Computed values

formula  symmetry  system  method  remark  ΔE_sub [eV]
Ta₂W₃S₈Se₂  P1  vanadium substituting for Ta (site 2 of 2), 1 in 4  N12  doubtful: it includes the strain energy of another functional's geometry  0.66
YRhBC  P4/nmm  O substituting for C, 1 in 8  r2SCAN  -  -5.66
Hg3AsS4Br  P63mc  Bi substituting for Hg, 1 in 12  HSE06  doubtful: it includes the strain energy of another functional's geometry  1.60
In5AlN5As  P3m1  Ge substituting for Al, 1 in 4  r²SCAN+rVV10  -  3.24
orthorhombic SrHfO₃  Pnma  Mn substituting for Hf, 1 in 8  WC  doubtful: it includes the strain energy of another functional's geometry  5.76
Ca5Zn3  Fmmm  Cu substituting for Zn (8-fold site), 1 in 12  r2SCAN  -  0.54
ZrCuGaGe  P4/nmm  Li substituting for Cu, 1 in 8  PBEsol  -  -0.06
Cu₃SbS₄  Pmn2₁  Be substituting for Cu (site 2 of 2), 1 in 12  PET-OMat-S (machine-learned potential)  -  -1.05
AgCuCdGeSe₄  I4̄  Zn substituting for Ag, 1 in 4  PBEsol  -  -0.37
Mo₂C  P3̄1m  Re substituting for Mo, 1 in 18  HSE06  -  0.48
YAg₈Al₄  C2/m  Zn substituting for Al, 1 in 8  PBEsol  -  0.25
Ta₃MnSe₈  Imm2  Bi substituting for Se (site 4 of 4), 1 in 16  r²SCAN+rVV10  not the ground state  0.81
Chevrel-phase Mo₃S₄  -  C substituting for S (4-fold site), 1 in 16  HSE06  doubtful: it includes the strain energy of another functional's geometry  3.13
NbCo4Cu  F-43m  Zn substituting for Co, 1 in 16  PBEsol  -  0.08
InSb  P3m1  Pd substituting for In, 1 in 18  r²SCAN+rVV10  doubtful: it includes the strain energy of another functional's geometry  1.06
HgIn₄P₄S  R3m  As substituting for S, 1 in 4  PET-OMat-S (machine-learned potential)  -  1.19
MgYAu4Zn2  R-3m  Lu substituting for Y, 1 in 4  SCAN+rVV10  doubtful: it includes the strain energy of another functional's geometry  0.31
UBi2O6  P-3m1  Pb substituting for Bi, 1 in 8  SevenNet-l3i5 (machine-learned potential)  -  0.72
Tl₃TaS₄  I4̄3m  Pb substituting for Tl, 1 in 12  rev-vdW-DF2  doubtful: it includes the strain energy of another functional's geometry  1.18
purple plague (AuAl2)  Fm-3m  Ga substituting for Al, 1 in 16  HSE06  doubtful: it includes the strain energy of another functional's geometry  0.37
La₂Pd₃ZnSn₄  C222  Al substituting for Sn (site 1 of 3), 1 in 12  HSE06  -  -0.36
Pd₂Si  P31m  Pt substituting for Pd (4-fold site), 1 in 18  PBEsol  -  -0.06
RhSbS3  -  Ni substituting for Rh in a sheet, 1 in 8  r²SCAN+rVV10  -  0.33
In2Al5P3As4  R3m  Si substituting for P (next to 4 Al), 1 in 9  HSE06  doubtful: it includes the strain energy of another functional's geometry  2.75
In₇P₆As  Imm2  S substituting for P (site 3 of 3), 1 in 12  r²SCAN+rVV10  doubtful  0.10
A15 Nb₃Sn  Pm3̄n  Mo substituting for Nb, 1 in 24  r²SCAN+D3(BJ)-ATM+SOC  -  0.16
ZrTi2C3  I4/mmm  B substituting for C (next to 2 Ti and 4 Zr), 1 in 15  HSE06  -  1.47
Fr2LaAgBr6  Fm-3m  Se substituting for Br, 1 in 18  PBEsol  -  2.49
Pt3Al  Pm-3m  Sn substituting for Al, 1 in 8  AM05  doubtful: it includes the strain energy of another functional's geometry  1.23
Y2GeMoO8  I-4  Ga substituting for Ge, 1 in 4  PBEsol  -  2.18
NiAl2O4  Fd-3m  Ge substituting for Al, 1 in 16  optB88-vdW  doubtful: it includes the strain energy of another functional's geometry  5.12
CrCuAl  P4/nmm  Zn substituting for Al, 1 in 8  BEEF-vdW  -  0.70